Computed values

compound & space group & method & calculated electronic band gap [eV] \\
\hline
barium hafnium sulfide & Cmmm & HSE06 & 1.63 \\